* ordinary As-As bond with 2 additional fluorine atoms close to the interface between an Al$_2$O$_3$ overlayer and As-terminated GaAs(001), top interface Al$_2$O$_3$/GaAs(001) with As termination, no. 1, 1.0 Å on the GaAs side: TASK (remark: one site in one model; a metastable level in HSE06; the passivant doesn't stay bonded at the defect; the defect moves or rebonds away from this site; the same calculation in HSE06 missed its lab check) (0/-1) charge transition level above the VBM of GaAs 0.32 eV
* V_Ga near the HfO$_2$/GaAs(110) interface, distance 5.0 Å into GaAs from interface 2, (110) lower face of GaAs meeting HfO$_2$, site coordinated by 4 As: TASK (remark: one site in one model; a metastable level in HSE06; a broken-symmetry spin state; the same calculation in HSE06 missed its lab check) (-1/-2) charge transition level above the VBM of GaAs 0.31 eV